1. fluorinated wurtzite ZnO(10-10), with 11.9 F per nm², surface Zn atom (bonded to O and 2 F, and to O of the adsorbate; 0.9 Å below the adsorbate-free surface's top heavy atom) beside intact adsorbed MeOH, coverage 0.75 per nm²: r2SCAN ΔSCF on r2SCAN+rVV10 geometries (remark: its lab check passed, but had no case like this; the surface is metastable, as it has a lower form; its calibration, in a metal, may not carry over) core-level Zn 2p3/2 binding energy (from the vacuum level of the adsorbate-free surface, calibrated to one measured line) 1027.89 eV